Computed values

PBEsol + Boltzmann transport with a constant mean free path run on Nb₄B₃C₂ (Cmcm, No. 63), DFT-r2SCAN optimised structure, c0 < a0 < b0 (remark: the same calculation in r2SCAN missed its lab check; so anisotropic that a polycrystal's value can lie far from the mean) finished: ordinary low-field Hall coefficient RH for B ∥ a at 295 K (negative for electrons) = -4.34 ×10⁻¹⁰ m³/C, ordinary RH at 295 K (H ∥ b, low-field limit, negative if electron-like) = -5.49 ×10⁻¹⁰ m³/C, low-field ordinary Hall coeff. (295 K, B ∥ c, n-type negative) = -4.54 ×10⁻¹⁰ m³/C, directionally averaged low-field Hall coefficient R0 at T = 295 K = -4.79 ×10⁻¹⁰ m³/C
r²SCAN + Boltzmann transport with a constant relaxation time run on Nb7Ru6B8 (P6/m), r2SCAN structure (remark: this method missed its lab check on Hall coefficients for a constant mean free path; a component's sign depends on the scattering that is assumed; so anisotropic that a polycrystal's value can lie far from the mean) finished: ordinary low-field Hall coefficient RH for B ∥ a at 295 K (negative for electrons) = -1.79 ×10⁻¹⁰ m³/C, low-field ordinary Hall coeff. (295 K, B ∥ c, n-type negative) = -42.3 ×10⁻¹⁰ m³/C, directionally averaged low-field Hall coefficient R0 at T = 295 K = -15.3 ×10⁻¹⁰ m³/C
r²SCAN + Boltzmann transport with a constant relaxation time run on IrIn3 (P42/mnm), r2SCAN structure (remark: this method missed its lab check on Hall coefficients for a constant mean free path; the mean Hall coefficient's sign depends on the scattering that is assumed) finished: ordinary low-field Hall coefficient RH for B ∥ a at 295 K (negative for electrons) = -1.03 ×10⁻¹⁰ m³/C, low-field ordinary Hall coeff. (295 K, B ∥ c, n-type negative) = -23.1 ×10⁻¹⁰ m³/C, directionally averaged low-field Hall coefficient R0 at T = 295 K = -8.39 ×10⁻¹⁰ m³/C
LAK + Boltzmann transport with a constant mean free path run on α-ThSi2-type lanthanum digermanide (I4₁/amd, No. 141), r2SCAN lattice parameters and atomic positions (remark: the same calculation in r2SCAN missed its lab check) finished: ordinary low-field Hall coefficient RH for B ∥ a at 295 K (negative for electrons) = -2.50 ×10⁻¹⁰ m³/C, low-field ordinary Hall coeff. (295 K, B ∥ c, n-type negative) = -10.9 ×10⁻¹⁰ m³/C, directionally averaged low-field Hall coefficient R0 at T = 295 K = -5.32 ×10⁻¹⁰ m³/C
r²SCAN + SOC + Boltzmann transport with a constant relaxation time run on Ba₂PdP₃ (P2₁/c, No. 14), r2SCAN-optimized geometry with lattice parameters a < b < c (remark: the same calculation in r2SCAN missed its lab check on Hall coefficients for a constant mean free path; without dispersion, so weakly bound layers or chains may lie too far apart; a component's sign depends on the scattering that is assumed; so anisotropic that a polycrystal's value can lie far from the mean) finished: directionally averaged low-field Hall coefficient R0 at T = 295 K = 11.3 ×10⁻¹⁰ m³/C
HSE06 + Boltzmann transport with a constant relaxation time run on HfRhGe (Pnma, No. 62), geometry optimized at the r²SCAN level, axis convention b < a < c (remark: the same calculation in r2SCAN missed its lab check on Hall coefficients for a constant mean free path) finished: ordinary low-field Hall coefficient RH for B ∥ a at 295 K (negative for electrons) = -0.639 ×10⁻¹⁰ m³/C, ordinary RH at 295 K (H ∥ b, low-field limit, negative if electron-like) = 2.42 ×10⁻¹⁰ m³/C, low-field ordinary Hall coeff. (295 K, B ∥ c, n-type negative) = 1.29 ×10⁻¹⁰ m³/C, directionally averaged low-field Hall coefficient R0 at T = 295 K = 1.02 ×10⁻¹⁰ m³/C
HSE06 + Boltzmann transport with a constant mean free path run on YNi₂B₂ (C2/c, No. 15), r²SCAN geometry, b < c < a setting (remark: the same calculation in r2SCAN missed its lab check; so anisotropic that a polycrystal's value can lie far from the mean) finished: directionally averaged low-field Hall coefficient R0 at T = 295 K = 0.512 ×10⁻¹⁰ m³/C
PBEsol + Boltzmann transport with a constant relaxation time run on SrAu₃In₃ (Pmmn, No. 59), r2SCAN-optimized geometry with lattice parameters a < b < c (remark: the same calculation in r2SCAN missed its lab check on Hall coefficients for a constant mean free path; a component's sign depends on the scattering that is assumed) finished: ordinary low-field Hall coefficient RH for B ∥ a at 295 K (negative for electrons) = 3.91 ×10⁻¹⁰ m³/C, ordinary RH at 295 K (H ∥ b, low-field limit, negative if electron-like) = 1.12 ×10⁻¹⁰ m³/C, low-field ordinary Hall coeff. (295 K, B ∥ c, n-type negative) = -0.375 ×10⁻¹⁰ m³/C, directionally averaged low-field Hall coefficient R0 at T = 295 K = 1.55 ×10⁻¹⁰ m³/C
r²SCAN + SOC + Boltzmann transport with a constant relaxation time run on Cu3Au-type NaPb₃, r2SCAN lattice parameters and atomic positions (remark: the same calculation in r2SCAN missed its lab check on Hall coefficients for a constant mean free path) finished: low-field ordinary Hall constant at 295 K (positive if hole-like) = -2.90 ×10⁻¹⁰ m³/C
LAK + Boltzmann transport with a constant relaxation time run on Ni₁₃Ga₉ (C2/m, No. 12), r²SCAN geometry, b < c < a setting (remark: the same calculation in r2SCAN missed its lab check on Hall coefficients for a constant mean free path) finished: directionally averaged low-field Hall coefficient R0 at T = 295 K = 0.143 ×10⁻¹⁰ m³/C
HSE06 + Boltzmann transport with a constant mean free path run on titanium mononitride (TiN), r2SCAN lattice parameters and atomic positions (remark: the same calculation in r2SCAN missed its lab check) finished: low-field ordinary Hall constant at 295 K (positive if hole-like) = -0.873 ×10⁻¹⁰ m³/C
r²SCAN + SOC + Boltzmann transport with a constant mean free path run on monoclinic tantalum trisulphide, geometry optimized at the r²SCAN level, axis convention b < a < c (remark: the same calculation in r2SCAN missed its lab check; without dispersion, so weakly bound layers or chains may lie too far apart; a component's sign depends on the scattering that is assumed; so anisotropic that a polycrystal's value can lie far from the mean; numerically unsure, as it hardly conducts in one direction) finished: directionally averaged low-field Hall coefficient R0 at T = 295 K = -22.6 ×10⁻¹⁰ m³/C
HSE06 + Boltzmann transport with a constant mean free path run on TaRhP (Pnma, No. 62), geometry optimized at the r²SCAN level, axis convention b < a < c (remark: the same calculation in r2SCAN missed its lab check) finished: ordinary low-field Hall coefficient RH for B ∥ a at 295 K (negative for electrons) = -0.436 ×10⁻¹⁰ m³/C, ordinary RH at 295 K (H ∥ b, low-field limit, negative if electron-like) = -6.04 ×10⁻¹⁰ m³/C, low-field ordinary Hall coeff. (295 K, B ∥ c, n-type negative) = -4.14 ×10⁻¹⁰ m³/C, directionally averaged low-field Hall coefficient R0 at T = 295 K = -3.54 ×10⁻¹⁰ m³/C
PBEsol + Boltzmann transport with a constant mean free path run on NbRhSi (Pnma, No. 62), geometry optimized at the r²SCAN level, axis convention b < a < c (remark: the same calculation in r2SCAN missed its lab check; the mean Hall coefficient's sign depends on the scattering that is assumed) finished: ordinary low-field Hall coefficient RH for B ∥ a at 295 K (negative for electrons) = 6.31 ×10⁻¹⁰ m³/C, ordinary RH at 295 K (H ∥ b, low-field limit, negative if electron-like) = 10.6 ×10⁻¹⁰ m³/C, low-field ordinary Hall coeff. (295 K, B ∥ c, n-type negative) = -4.68 ×10⁻¹⁰ m³/C, directionally averaged low-field Hall coefficient R0 at T = 295 K = 4.06 ×10⁻¹⁰ m³/C
PBEsol + Boltzmann transport with a constant mean free path run on La₃Pt₃Bi₄ (I-43d, No. 220), r2SCAN lattice parameters and atomic positions (remark: the same calculation in r2SCAN missed its lab check; without dispersion, so weakly bound layers or chains may lie too far apart) finished: low-field ordinary Hall constant at 295 K (positive if hole-like) = -5.83 ×10⁻¹⁰ m³/C
LAK + Boltzmann transport with a constant mean free path run on CaRu₂P₂ (I4/mmm, No. 139), r2SCAN lattice parameters and atomic positions (remark: the same calculation in r2SCAN missed its lab check) finished: ordinary low-field Hall coefficient RH for B ∥ a at 295 K (negative for electrons) = 2.36 ×10⁻¹⁰ m³/C, low-field ordinary Hall coeff. (295 K, B ∥ c, n-type negative) = -3.57 ×10⁻¹⁰ m³/C, directionally averaged low-field Hall coefficient R0 at T = 295 K = 0.386 ×10⁻¹⁰ m³/C
r²SCAN + Boltzmann transport with electron-phonon scattering run on silver subfluoride (Ag₂F) (P-3m1, No. 164) (remark: this method missed its lab check on Hall coefficients for a constant mean free path; so anisotropic that a polycrystal's value can lie far from the mean) finished: ordinary low-field Hall coefficient RH for B ∥ a at 295 K (negative for electrons) = -6.16 ×10⁻¹⁰ m³/C, low-field ordinary Hall coeff. (295 K, B ∥ c, n-type negative) = -2.58 ×10⁻¹⁰ m³/C, directionally averaged low-field Hall coefficient R0 at T = 295 K = -4.96 ×10⁻¹⁰ m³/C, lattice-scattering-limited Hall mobility at 295 K based on averages over directions = 33 cm2/V·s
r²SCAN + SOC + Boltzmann transport with a constant relaxation time run on hafnium tin carbide MAX phase, r2SCAN lattice parameters and atomic positions (remark: the same calculation in r2SCAN missed its lab check on Hall coefficients for a constant mean free path) finished: ordinary low-field Hall coefficient RH for B ∥ a at 295 K (negative for electrons) = -3.77 ×10⁻¹⁰ m³/C, low-field ordinary Hall coeff. (295 K, B ∥ c, n-type negative) = -1.09 ×10⁻¹⁰ m³/C, directionally averaged low-field Hall coefficient R0 at T = 295 K = -2.88 ×10⁻¹⁰ m³/C
r²SCAN + SOC + Boltzmann transport with a constant relaxation time run on Sc3Cu4Ge4 (Immm), r2SCAN structure, axes a < b < c (remark: the same calculation in r2SCAN missed its lab check on Hall coefficients for a constant mean free path; a component's sign depends on the scattering that is assumed; so anisotropic that a polycrystal's value can lie far from the mean) finished: ordinary low-field Hall coefficient RH for B ∥ a at 295 K (negative for electrons) = 5.92 ×10⁻¹⁰ m³/C, ordinary RH at 295 K (H ∥ b, low-field limit, negative if electron-like) = -2.05 ×10⁻¹⁰ m³/C, low-field ordinary Hall coeff. (295 K, B ∥ c, n-type negative) = 10.2 ×10⁻¹⁰ m³/C, directionally averaged low-field Hall coefficient R0 at T = 295 K = 4.71 ×10⁻¹⁰ m³/C
r²SCAN + Boltzmann transport with a constant relaxation time run on Mg (Im-3m), r2SCAN structure (remark: this method missed its lab check on Hall coefficients for a constant mean free path; the lattice has imaginary phonons at 295 K in one or more functionals) finished: low-field ordinary Hall constant at 295 K (positive if hole-like) = -0.351 ×10⁻¹⁰ m³/C
r²SCAN + Boltzmann transport with a constant relaxation time run on L12 YPt3 (Pm-3m), r2SCAN structure (remark: this method missed its lab check on Hall coefficients for a constant mean free path) finished: low-field ordinary Hall constant at 295 K (positive if hole-like) = 2.21 ×10⁻¹⁰ m³/C
r²SCAN + Boltzmann transport with a constant mean free path run on NbNiP (Pnma, No. 62), geometry optimized at the r²SCAN level, axis convention b < a < c (remark: this method missed its lab check; the mean Hall coefficient's sign depends on the scattering that is assumed; the bands' parts of the mean Hall coefficient nearly cancel, so unequal scattering could change even its sign) finished: ordinary low-field Hall coefficient RH for B ∥ a at 295 K (negative for electrons) = 15.7 ×10⁻¹⁰ m³/C, ordinary RH at 295 K (H ∥ b, low-field limit, negative if electron-like) = 15.4 ×10⁻¹⁰ m³/C, low-field ordinary Hall coeff. (295 K, B ∥ c, n-type negative) = -24.5 ×10⁻¹⁰ m³/C, directionally averaged low-field Hall coefficient R0 at T = 295 K = 2.20 ×10⁻¹⁰ m³/C
r²SCAN + Boltzmann transport with a constant relaxation time run on LaRu₄B₄ (P4₂/n, No. 86), r2SCAN lattice parameters and atomic positions (remark: this method missed its lab check on Hall coefficients for a constant mean free path) finished: ordinary low-field Hall coefficient RH for B ∥ a at 295 K (negative for electrons) = 9.80 ×10⁻¹⁰ m³/C, low-field ordinary Hall coeff. (295 K, B ∥ c, n-type negative) = 2.34 ×10⁻¹⁰ m³/C, directionally averaged low-field Hall coefficient R0 at T = 295 K = 7.31 ×10⁻¹⁰ m³/C
PBEsol + Boltzmann transport with a constant relaxation time run on NaBa2O (Cmme), r2SCAN structure, axes a < c < b (remark: the same calculation in r2SCAN missed its lab check on Hall coefficients for a constant mean free path; without dispersion, so weakly bound layers or chains may lie too far apart) finished: ordinary low-field Hall coefficient RH for B ∥ a at 295 K (negative for electrons) = 5.42 ×10⁻¹⁰ m³/C, ordinary RH at 295 K (H ∥ b, low-field limit, negative if electron-like) = -10.4 ×10⁻¹⁰ m³/C, low-field ordinary Hall coeff. (295 K, B ∥ c, n-type negative) = -7.76 ×10⁻¹⁰ m³/C, directionally averaged low-field Hall coefficient R0 at T = 295 K = -4.26 ×10⁻¹⁰ m³/C
PBEsol + Boltzmann transport with a constant mean free path run on LaNiSn (Pnma, No. 62), r²SCAN geometry, b < c < a setting (remark: the same calculation in r2SCAN missed its lab check) finished: ordinary low-field Hall coefficient RH for B ∥ a at 295 K (negative for electrons) = 4.40 ×10⁻¹⁰ m³/C, ordinary RH at 295 K (H ∥ b, low-field limit, negative if electron-like) = 2.35 ×10⁻¹⁰ m³/C, low-field ordinary Hall coeff. (295 K, B ∥ c, n-type negative) = 1.45 ×10⁻¹⁰ m³/C, directionally averaged low-field Hall coefficient R0 at T = 295 K = 2.74 ×10⁻¹⁰ m³/C
PBEsol + Boltzmann transport with a constant mean free path run on BaIrGe₃ (I4mm, No. 107), r2SCAN lattice parameters and atomic positions (remark: the same calculation in r2SCAN missed its lab check; the mean Hall coefficient's sign depends on the scattering that is assumed) finished: ordinary low-field Hall coefficient RH for B ∥ a at 295 K (negative for electrons) = -1.23 ×10⁻¹⁰ m³/C, low-field ordinary Hall coeff. (295 K, B ∥ c, n-type negative) = 2.44 ×10⁻¹⁰ m³/C, directionally averaged low-field Hall coefficient R0 at T = 295 K = -0.004 ×10⁻¹⁰ m³/C
r²SCAN + SOC + Boltzmann transport with a constant relaxation time run on Ca₂Hg (Pnma, No. 62), geometry optimized at the r²SCAN level, axis convention b < a < c (remark: the same calculation in r2SCAN missed its lab check on Hall coefficients for a constant mean free path; so anisotropic that a polycrystal's value can lie far from the mean) finished: ordinary low-field Hall coefficient RH for B ∥ a at 295 K (negative for electrons) = -6.69 ×10⁻¹⁰ m³/C, ordinary RH at 295 K (H ∥ b, low-field limit, negative if electron-like) = -26.5 ×10⁻¹⁰ m³/C, low-field ordinary Hall coeff. (295 K, B ∥ c, n-type negative) = -6.40 ×10⁻¹⁰ m³/C, directionally averaged low-field Hall coefficient R0 at T = 295 K = -13.2 ×10⁻¹⁰ m³/C
PBEsol + Boltzmann transport with a constant mean free path run on Zr₂Ga₃ (Fdd2, No. 43), DFT-r2SCAN optimised structure, c0 < a0 < b0 (remark: the same calculation in r2SCAN missed its lab check) finished: ordinary low-field Hall coefficient RH for B ∥ a at 295 K (negative for electrons) = 3.94 ×10⁻¹⁰ m³/C, ordinary RH at 295 K (H ∥ b, low-field limit, negative if electron-like) = 1.32 ×10⁻¹⁰ m³/C, low-field ordinary Hall coeff. (295 K, B ∥ c, n-type negative) = 8.85 ×10⁻¹⁰ m³/C, directionally averaged low-field Hall coefficient R0 at T = 295 K = 4.70 ×10⁻¹⁰ m³/C
LAK + Boltzmann transport with a constant mean free path run on Zr₂Au (I4/mmm, No. 139), r2SCAN lattice parameters and atomic positions (remark: the same calculation in r2SCAN missed its lab check; the lattice has imaginary phonons at 295 K in one or more functionals) finished: ordinary low-field Hall coefficient RH for B ∥ a at 295 K (negative for electrons) = 6.46 ×10⁻¹⁰ m³/C, low-field ordinary Hall coeff. (295 K, B ∥ c, n-type negative) = 1.48 ×10⁻¹⁰ m³/C, directionally averaged low-field Hall coefficient R0 at T = 295 K = 4.80 ×10⁻¹⁰ m³/C
HSE06 + Boltzmann transport with a constant mean free path run on PtSbSe (P2₁3, No. 198), r2SCAN lattice parameters and atomic positions (remark: the same calculation in r2SCAN missed its lab check; the mean Hall coefficient's sign depends on the scattering that is assumed) finished: low-field ordinary Hall constant at 295 K (positive if hole-like) = 2.64 ×10⁻¹⁰ m³/C
r²SCAN + SOC + Boltzmann transport with a constant relaxation time run on Lu2ReC2 (Pnma), r2SCAN structure, axes b < a < c (remark: the same calculation in r2SCAN missed its lab check on Hall coefficients for a constant mean free path) finished: ordinary low-field Hall coefficient RH for B ∥ a at 295 K (negative for electrons) = -2.58 ×10⁻¹⁰ m³/C, ordinary RH at 295 K (H ∥ b, low-field limit, negative if electron-like) = 13.2 ×10⁻¹⁰ m³/C, low-field ordinary Hall coeff. (295 K, B ∥ c, n-type negative) = -4.05 ×10⁻¹⁰ m³/C, directionally averaged low-field Hall coefficient R0 at T = 295 K = 2.21 ×10⁻¹⁰ m³/C
HSE06 + Boltzmann transport with a constant relaxation time run on LuB₂C (Pbam, No. 55), DFT-r2SCAN optimised structure, c0 < a0 < b0 (remark: the same calculation in r2SCAN missed its lab check on Hall coefficients for a constant mean free path; so anisotropic that a polycrystal's value can lie far from the mean) finished: ordinary low-field Hall coefficient RH for B ∥ a at 295 K (negative for electrons) = -0.922 ×10⁻¹⁰ m³/C, ordinary RH at 295 K (H ∥ b, low-field limit, negative if electron-like) = 2.15 ×10⁻¹⁰ m³/C, low-field ordinary Hall coeff. (295 K, B ∥ c, n-type negative) = 2.83 ×10⁻¹⁰ m³/C, directionally averaged low-field Hall coefficient R0 at T = 295 K = 1.35 ×10⁻¹⁰ m³/C